formula	case	theory	remark	Hf 4f7/2 binding energy shift relative to the substrate peak [eV]
hydroxylated monoclinic HfO2(-111), with 2.3 terminal OH and 2.3 bridging OH per nm²	surface Hf atom (bonded to 7 O and H; 2.0 Å below the adsorbate-free surface's top heavy atom) beside intact adsorbed SiH3(NMe2), coverage 0.76 per nm²	HSE06 ΔSCF on r2SCAN+rVV10 geometries	its lab check passed, but had no case like this; less sure for a transition metal in a compound	0.11